DFT results

Compound, Space group, Case, Theory, Remark, Computed electronic band gap [eV], measured
BiNaTe2Zr2, No. 166, at 4.5 GPa, HSE, -, 0.00, -
Br6CdGe, No. 148, -, DD-r²SCANH, -, 1.99, -
Ni2Si2Zr, No. 139, -, MS1, -, 0.00, -
ordered Sr0.5Ca0.5Br, No. 166, -, r²SCAN, -, 0.00, -
AlLa2Sn, No. 38, -, HSE, -, 0.00, -
ordered Mg0.4Zn0.6O, No. 119, -2% biaxial strain in the (001) plane, DD-r²SCANH, -, 4.09, "Mg0.4Zn0.6O (alloy, wurtzite, P63mc): optical gap 4.35 eV (film, 298 K, direct-gap plot, excitonic edge, barrier layer, optical transmittance)"
Ba2GeSe4, No. 11, -, DD-r²SCANH, -, 2.99, -
9R-BaRuO3, R-3m, +1.6% uniaxial strain along [0001], LDA, -, 0.00, -
Co3Ni2, No. 139, -, r²SCAN, -, 0.00, -
HfSnS3Se, Pm, on the lattice of TiSnS3Se, r²SCAN+D3(BJ), doubtful: the gap is so narrow that the bands may be crossed or inverted, 0.09, -
Mo4Rh3Pt, Cmm2, -, r²SCAN+SOC, -, 0.00, -
ScAlN2, P3m1, -1.5% uniaxial strain along [11-20], DD-PBE0, -, 4.44, -
AlAs2GaInSb, No. 8, -, r²SCAN, -, 0.00, -
AgAlS2, No. 156, -2.4% biaxial strain in the (11-20) plane, GGA-PBEsol, -, 1.52, "unstrained AgAlS2 (chalcopyrite, I-42d): band gap 3.13 eV"
FNa3Te, No. 221, -1.6% biaxial strain in the (001) plane, r²SCAN, -, 3.09, -
AgAuNa6O2, No. 187, -, r²SCAN50, -, 3.12, -
Al2In4NSb5, No. 6, -, HSE, -, 0.00, -
O8PbSiSn2, No. 12, -, LDA, -, 0.15, -
TiPtHg, P4/nmm, -, PBEsol+DMFT, -, 0.00, -
B2Ti2Zr, No. 139, -, LDA+SOC, -, 0.00, -
SeZn, No. 87, -, N12, -, 1.46, "SeZn (zincblende, F-43m): band gap 2.7 eV (298 K)"
ordered In0.5Ga0.25Al0.25Sb0.5P0.5, No. 1, -, HSE, -, 1.32, -
HfO4Sn, No. 65, -, HSE, -, 4.17, -
AlSi2Sr, No. 164, on the lattice of LaAlSi2, HSE, -, 0.00, -
C2SiTi, No. 115, -, evGW0@r²SCAN, -, 0.97, -
Mg2Y3In, P-3m1, -, optB86b-vdW, -, 0.00, -
BeCdSeTe, No. 25, +0.5% biaxial strain in the (100) plane, HSE, -, 1.75, -
BaMg2O3, Immm, -1.5% biaxial strain in the (010) plane, HSEsol, -, 4.60, -
OSc2, No. 70, -, MS-PBEl, -, 0.00, -
PdSe3Te2, No. 6, -, HSE, -, 0.00, -
ordered Sc0.5In0.25Al0.25N, No. 12, -, evGW0@r²SCAN, -, 2.95, -
MoSe3, Pnma, -, HSE, -, 0.76, -